{"formula": "chalcopyrite copper aluminum ditelluride", "xc": "HSE06", "magnetic moment per atom [Bohr magnetons per atom]": 0.0}